DFT results

Within r²SCAN, the Mn-Ni-Be-Al compound Mn<sub>3</sub>Ni<sub>8</sub>BeAl<sub>4</sub> [P4/mmm, No. 123] is found to have a mean atomic volume of 11.6 A^3/atom.
Within HSE, LiMn2BO4 [I-42m] is found to have a calculated E<sub>gap</sub> of 4.09 eV.